compound, space group, system, method, remark, result
Sr2TiBiO6, P4/mmm, in the Sr2TiNbO6 lattice, DFT (LDA), -, "near-Fermi-level density of states (DOS, window half-width ≈ 0.2 eV) 0.082 states/eV per atom"
PtPbSi, F-43m, -, rVV10, -, "near-Fermi-level density of states (DOS, window half-width ≈ 0.2 eV) 0.433 states/eV per atom; ⟨v_F⟩ 7.997 10⁵ m/s"
SrFeCO2, P4/mmm, "-4.5% strain along the [001] axis, no transverse cell relaxation", PW91+U, -, "near-Fermi-level density of states (DOS, window half-width ≈ 0.2 eV) 0.213 states/eV per atom; spin polarization near the Fermi level 23.73 %; maximum local spin moment 2.923 Bohr magnetons; elastic strain energy 19.96 meV/atom; uniaxial tensile stress (negative in compression) -12.18 GPa"
copper germanium telluride, Imm2, +1% (100) biaxial strain, DFT-PBEsol, -, "near-Fermi-level density of states (DOS, window half-width ≈ 0.2 eV) 0.181 states/eV per atom; elastic strain energy 1.304 meV/atom; direction-averaged in-plane stress σ_ip (positive for tension) 0.858 GPa"
VWCN, R3m, "+2% uniaxial strain along [0001], other dimensions held", PW91, -, "near-Fermi-level density of states (DOS, window half-width ≈ 0.2 eV) 0.450 states/eV per atom; ⟨v_F⟩ 4.373 10⁵ m/s; elastic strain energy 4.635 meV/atom; uniaxial tensile stress (negative in compression) 7.396 GPa"
Ga3NPAs, P3m1, -, DFT-PBEsol, -, "near-Fermi-level density of states (DOS, window half-width ≈ 0.2 eV) 0.085 states/eV per atom; G_H 44.33 GPa; VRH Young's modulus 114.4 GPa; second-order elastic constant C11 144.7 GPa; second-order elastic constant C12 64.30 GPa; second-order elastic constant C13 51.33 GPa"
TaWSe4, P-6m2, +0.5% (0001) biaxial strain, DFT (LDA), -, "near-Fermi-level density of states (DOS, window half-width ≈ 0.2 eV) 0.426 states/eV per atom"
InP, I4/mcm, -, DFT (r2SCAN), -, "near-Fermi-level density of states (DOS, window half-width ≈ 0.2 eV) 0.526 states/eV per atom"
BiTiO3, R3m, -, rSCAN, -, "near-Fermi-level density of states (DOS, window half-width ≈ 0.2 eV) 0.672 states/eV per atom"
Si7C3, Imm2, under 16 GPa, DFT (LDA), -, "near-Fermi-level density of states (DOS, window half-width ≈ 0.2 eV) 0.255 states/eV per atom"
LaSbN2I2, Pmm2, under 4 GPa, rev-vdW-DF2, doubtful, "near-Fermi-level density of states (DOS, window half-width ≈ 0.2 eV) 0.219 states/eV per atom"
Pt3GeSi, Cmcm, -3% (001) biaxial strain, DFT-PBE, doubtful, "near-Fermi-level density of states (DOS, window half-width ≈ 0.2 eV) 0.322 states/eV per atom; elastic strain energy 15.14 meV/atom"
Fe2PdMn, P3m1, +2% (0001) biaxial strain, DFT-PBEsol, not the ground state; doubtful, "near-Fermi-level density of states (DOS, window half-width ≈ 0.2 eV) 1.145 states/eV per atom; ⟨v_F⟩ 2.615 10⁵ m/s; spin polarization near the Fermi level -12.40 %; maximum local spin moment 2.358 Bohr magnetons; elastic strain energy 11.70 meV/atom; direction-averaged in-plane stress σ_ip (positive for tension) 7.795 GPa"
α-tungsten diphosphide, -, +1% (100) biaxial strain, DFT-PBEsol, -, "near-Fermi-level density of states (DOS, window half-width ≈ 0.2 eV) 0.270 states/eV per atom; elastic strain energy 3.481 meV/atom; direction-averaged in-plane stress σ_ip (positive for tension) 3.907 GPa"
indium antimonide, C2/m, -, PBEsol+D3(BJ), -, "near-Fermi-level density of states (DOS, window half-width ≈ 0.2 eV) 0.514 states/eV per atom; ⟨v_F⟩ 11.52 10⁵ m/s"
ZrNb2N3, P-3m1, -, DFT-PBE, -, "near-Fermi-level density of states (DOS, window half-width ≈ 0.2 eV) 0.408 states/eV per atom"
Na4Cd2CS2, P4/mmm, in the Na4Mg2CS2 lattice, DFT-PBE, -, "near-Fermi-level density of states (DOS, window half-width ≈ 0.2 eV) 0.387 states/eV per atom; second-order elastic constant C11 69.87 GPa; second-order elastic constant C12 44.55 GPa; second-order elastic constant C13 10.63 GPa; second-order elastic constant C33 42.74 GPa; second-order elastic constant C44 10.80 GPa"
ThGa2, P6/mmm, -0.75% (0001) biaxial strain, DFT (r2SCAN), -, "near-Fermi-level density of states (DOS, window half-width ≈ 0.2 eV) 0.246 states/eV per atom; ⟨v_F⟩ 5.056 10⁵ m/s; elastic strain energy 1.412 meV/atom; direction-averaged in-plane stress σ_ip (positive for tension) -1.425 GPa"
Co3Ir, Pmm2, -, DFT-PBEsol, -, "near-Fermi-level density of states (DOS, window half-width ≈ 0.2 eV) 1.044 states/eV per atom; spin polarization near the Fermi level -25.72 %; maximum local spin moment 1.871 Bohr magnetons"
FeCoPtNi, Pmmm, +1.2% (010) biaxial strain, DFT (LDA), -, "near-Fermi-level density of states (DOS, window half-width ≈ 0.2 eV) 0.795 states/eV per atom; ⟨v_F⟩ 3.457 10⁵ m/s; spin polarization near the Fermi level -36.30 %; maximum local spin moment 2.799 Bohr magnetons"
HfMoN2, P-6m2, "+2% (0001) biaxial strain, out-of-plane dimension fixed", DFT-PBEsol, -, "near-Fermi-level density of states (DOS, window half-width ≈ 0.2 eV) 0.643 states/eV per atom; elastic strain energy 17.79 meV/atom; direction-averaged in-plane stress σ_ip (positive for tension) 12.86 GPa"
MoReS4, -, "sheet, +2% biaxial strain in its plane", optB88-vdW, -, "near-Fermi-level density of states (DOS, window half-width ≈ 0.2 eV) 0.563 states/eV per atom; elastic strain energy 5.994 meV/atom; mean normal membrane stress (tension positive) 1.565 N/m"
hafnium nitride, P63/mmc, -, DFT-PBEsol, "doubtful: the k-mesh, or the interpolation on it, may be too coarse", "near-Fermi-level density of states (DOS, window half-width ≈ 0.2 eV) 0.267 states/eV per atom; ⟨v_F⟩ 6.514 10⁵ m/s"
Ni3Cu4, I4/mmm, -, WC, -, "near-Fermi-level density of states (DOS, window half-width ≈ 0.2 eV) 0.891 states/eV per atom; spin polarization near the Fermi level -39.52 %; maximum local spin moment 0.412 Bohr magnetons"
TaNbC2, R-3m, at 1.5 GPa, WC, -, "near-Fermi-level density of states (DOS, window half-width ≈ 0.2 eV) 0.335 states/eV per atom; ⟨v_F⟩ 7.683 10⁵ m/s"
RuCoNiSi6, P3m1, at 4.5 GPa, optB86b-vdW, -, "near-Fermi-level density of states (DOS, window half-width ≈ 0.2 eV) 0.347 states/eV per atom"
B4N3P, Pmm2, +1.2% [010] uniaxial strain, DFT-PBEsol, -, "near-Fermi-level density of states (DOS, window half-width ≈ 0.2 eV) 0.008 states/eV per atom; elastic strain energy 1.947 meV/atom; uniaxial tensile stress (negative in compression) 7.348 GPa"
1T-platinum diselenide, P-3m1, -, DFT (LDA), -, "near-Fermi-level density of states (DOS, window half-width ≈ 0.2 eV) 0.255 states/eV per atom"
NiPt, Pm-3m, -, DFT (r2SCAN), -, "near-Fermi-level density of states (DOS, window half-width ≈ 0.2 eV) 1.421 states/eV per atom"
LiAg2, P-3m1, -, DFT (r2SCAN), -, "near-Fermi-level density of states (DOS, window half-width ≈ 0.2 eV) 0.274 states/eV per atom; ⟨v_F⟩ 11.77 10⁵ m/s"
TaWC2, R-3m, +1.6% [1-100] uniaxial strain, DFT-PBEsol, -, "near-Fermi-level density of states (DOS, window half-width ≈ 0.2 eV) 0.377 states/eV per atom; ⟨v_F⟩ 7.284 10⁵ m/s; elastic strain energy 4.019 meV/atom; uniaxial tensile stress (negative in compression) 7.342 GPa"
rock-salt zirconium nitride, Fm-3m, "+3% strain along the [111] axis, no transverse cell relaxation", rSCAN, -, "near-Fermi-level density of states (DOS, window half-width ≈ 0.2 eV) 0.324 states/eV per atom; ⟨v_F⟩ 10.22 10⁵ m/s"